Formula & System & Functional & Remark & Result \\
\hline
amorphous HfO$_2$ with 6.7×10¹⁴ OH/cm² & reaction Si2H6 → SiH3* + SiH3*, A = 1.19 nm² per cell & r2SCAN+rVV10 & one patch of a glass that a learned potential made; other bonds change too & d$_{TS}$(Si–O) of the bond formed in the reaction 1.74 angstrom; d$_{TS}$(Si–Hf) of the bond formed in the reaction 3.20 angstrom; Si-Si distance at the transition state, for a bond that the reaction breaks 2.55 angstrom; lower bound on the saddle-point imaginary frequency 220 cm-1 \\
amorphous Al$_2$O$_3$ with 7.2×10¹⁴ OH/cm² & reaction SiH3Cl → SiH3* + Cl* (with one of the surface's OH pulled off it and onto the Si in the product's settled form, so that the unit has no bond to the surface), A = 1.11 nm² per cell & r2SCAN+rVV10 & one patch of a glass that a learned potential made; the slab has a lower form & d$_{TS}$(Si–O) of the bond formed in the reaction 1.92 angstrom; d$_{TS}$(Cl–Al) of the bond formed in the reaction 2.86 angstrom; d$_{TS}$(Si–Cl) of the bond cleaved in the reaction 2.28 angstrom; lower bound on the saddle-point imaginary frequency 229 cm-1 \\
wurtzite-structure (B4) CoO(0001) with 5.7 bridging OH per nm², standing in for the native oxide of cobalt & reaction C3H9Si* + H2O → C3H10OSi + H* at a full inhibitor layer of (dimethylamino)trimethylsilane (bound by SiMe3(NMe2) + H* → SiC3H9* + C2H7N; 2.8 per nm²), A = 1.40 nm² per cell & r2SCAN+rVV10 & the saddle covers only part of the step & d$_{TS}$(Si–O) of the bond formed in the reaction 2.29 angstrom; d$_{TS}$(H–O) of the bond formed in the reaction 1.00 angstrom; d$_{TS}$(O–H) of the bond cleaved in the reaction 1.65 angstrom; d$_{TS}$(Si–O) of the bond cleaved in the reaction 1.73 angstrom; lower bound on the saddle-point imaginary frequency 168 cm-1 \\